Calculated properties

crystal; functional; valence band offset (La2Si2O7 relative to SrTa2O6) [eV]; conduction band offset (La2Si2O7 relative to SrTa2O6) [eV]
La2Si2O7(011)/SrTa2O6(100) heterojunction; r2SCAN+rVV10 with HSE06 band edges; 0.57; 2.72